At the DFT-LDA level, tetragonal scheelite bismuth vanadate (-1% uniaxial strain along [001]) shows an energy relative to the unstrained cell of 0.490 meV/atom and a uniaxial stress, positive in tension of -1.284 GPa.

At the DFT (PBEsol) level, V3Mo5 (P4/mmm) (-0.5% biaxial strain in the (001) plane) shows a lowest optical phonon at the zone centre (negative if imaginary) of 71.59 cm⁻¹.

At the DFT (r2SCAN) level, hexagonal SrZn2Ag3 intermetallic (P6/mmm) (on the lattice of SrMg2Ag3) shows a mean distance to the nearest neighbour of 2.919 Å and a mean distance from the Zn site to its 6 nearest neighbours of 2.816 Å.

According to hybrid DFT (HSE06), tetragonal cesium hydrosulfide (I4/m) has a computed smallest direct gap of 4.616 eV.

According to r²SCAN50, NaSbSe2 (R-3m) has a volume of 25.2 Å³/atom.

At the DFT-LDA level, NbTaSnSe6 (P3m1) shows a volume of 21.7 Å³/atom.

According to DFT (r2SCAN), orthorhombic mercury phosphide HgP2 (Pna21) has a mean electronic relative permittivity of 11.65 and a long-wavelength refractive index (mean over directions) of 3.414.

At the DFT (PBEsol) level, fluorite-type AuIn2 (+0.75% uniaxial strain along [110]) (remark: without LO-TO splitting) shows a top optical phonon of 121 cm-1.

According to hybrid DFT (HSE06), hexagonal GeSc2Te (P63/mmc) (+3.6% uniaxial strain along [11-20], other dimensions held) has a computed band gap of 0.00 eV.

At the optB88-vdW level, orthorhombic F3OW (Cmcm) (+2.4% biaxial strain in the (100) plane) shows a density of states within about 0.2 eV of the Fermi level of 0.885 states/eV per atom, an energy relative to the unstrained cell of 18.25 meV/atom and a mean in-plane stress, positive in tension of 8.980 GPa.

At the M05-2X level, trigonal ordered Li0.5Na0.5AgSe (P-3m1) shows a computed smallest direct gap of 3.644 eV.

At the r²SCAN+rVV10 level, tetragonal ordered CdSn0.5Ge0.5P2 (I-4) shows an energy of formation of -0.16 eV/atom.

According to DFT (r2SCAN), KLiNb2O6 (R3m) has a computed band gap of 3.01 eV.

According to rMS-RPBEl, AuPdAgIn (Pmmm) has an energy of formation of -0.29 eV/atom.

At the MACE-MPA-0 (machine-learned potential) level, rhombohedral gallium carbide Ga4C3 (R-3m) (on the lattice of Al4C3) shows a lowest optical phonon at the zone centre (negative if imaginary) of 90.29 cm⁻¹.

At the DFT (PBEsol) level, Ge2AsP (I41md) shows a volume of 18.7 Å³/atom.